DFT results

| compound | case | theory | remark | stable charge state q at E$_F$ = E$_V$ (amorphous HfO$_2$) [e] | q(E$_F$ = E$_{CBM}$), a-HfO$_2$ [e] |
|---|---|---|---|---|---|
| vacant O site with H and F introduced, near the interface of amorphous HfO$_2$ on amorphous SiO$_2$ | depth in a-HfO$_2$ = 1.2 Å, relative to interface 1 | TASK | one site in one model; shallow levels aren't counted | 2 | 0.00 |